Computed values

r²SCAN + SOC gives electrons as charge carriers in TlF (space group Pbcm, orthorhombic) a Seebeck coefficient (1e+18 cm⁻³ doping, 600 K) of -590 uV/K, a Seebeck coefficient (1e+19 cm⁻³ doping, 600 K) of -392 uV/K, a Seebeck coefficient (1e+20 cm⁻³ doping, 600 K) of -204 uV/K and a Seebeck coefficient (1e+21 cm⁻³ doping, 600 K) of -62 uV/K. r²SCAN+rVV10 gives CdIn$_2$GeAs$_4$ (space group I$\bar{4}$2m, tetragonal) a square root of the c-axis mean-square displacement (MSD) of Cd at 298 K of 0.132 Å, a √⟨u_⊥c²⟩ of Cd at 298 K of 0.125 Å, a square root of the c-axis mean-square displacement (MSD) of In at 298 K of 0.111 Å, a √⟨u_⊥c²⟩ of In at 298 K of 0.111 Å, a square root of the c-axis mean-square displacement (MSD) of Ge at 298 K of 0.093 Å and a √⟨u_⊥c²⟩ of Ge at 298 K of 0.097 Å. r²SCAN predicts that BaZnGaF$_7$ (space group P2$_1$/c, monoclinic) has an electron Fröhlich parameter α$_e$ of 4.28, a binding energy of the electron polaron of 186 meV, an effective mass of the electron polaron of 1.5 m_e, a dimensionless Fröhlich hole–phonon coupling constant of 29.4 and an average longitudinal optical (LO) phonon energy of 41 meV. r²SCAN+rVV10 predicts that Cu$_2$MoS$_4$ (space group P$\bar{4}$2m, tetragonal) (temperature: 300 K) has an upper cut-off frequency enclosing 50% of the integrated spectral thermal conductivity κ(ω) of 53 1/cm and an upper cut-off frequency enclosing 90% of the integrated spectral thermal conductivity κ(ω) of 127 1/cm.